HSE06 on r2SCAN geometries predicts that an O atom (bonded to 1 In, 1 Ga and 2 Zn; 3.87 Å from the defect) at interstitial H (charge -1; as H on metal; nearest metals Zn at 1.8 Å, In at 1.9 Å, Zn at 2.5 Å, Ga at 2.8 Å and In at 3.1 Å) in a-InGaZnO4 (low density, 5.53 g/cc) (remark: such values missed their lab check; a learned potential made the glass; usually not the lowest form at this charge) has a quadrupole coupling C_Q of ¹⁷O of 2.75 MHz. LAK on r2SCAN geometries predicts that an O atom (bonded to 1 Ga and 2 Zn; 3.82 Å from the defect) at an O vacancy (charge +2; the missing O was bonded to 3 In; nearest metals In at 2.2 Å, In at 2.5 Å, Ga at 2.7 Å, Zn at 2.7 Å and Zn at 2.8 Å) in amorphous In-Ga-Zn oxide (In:Ga:Zn = 2:1:1) (remark: such values missed their lab check; a learned potential made the glass; includes a lasting rearrangement of the glass) has a quadrupole coupling C_Q of ¹⁷O of 4.45 MHz.